Calculated properties

Calculations on an O atom (bonded to 1 In and 2 Ga; 2.26 Å from the defect) at an O vacancy (charge 0; the missing O was bonded to 1 In, 1 Ga and 2 Zn; nearest metals Ga at 1.5 Å, Zn at 1.8 Å, In at 2.3 Å, Zn at 2.6 Å and Ga at 3.4 Å) in a-InGaZnO4 (cooling rate 270 K/ps) with LAK on r2SCAN geometries (remark: such values missed their lab check; a learned potential made the glass; the structure isn't a minimum in HSE06; includes a lasting rearrangement of the glass; the sign means little, as η is near 1) yield a nuclear quadrupole coupling constant C_Q of ¹⁷O of 4.88 MHz.